Calculations on a (111) superlattice of perovskite BaTiO3 and CaTiO3 (1 and 1 cation planes in turn, stress-free, space group R3) with r²SCAN+rVV10 (remark: not checked against measurements) yield a maximum O displacement from the ideal position of 0.29 Å.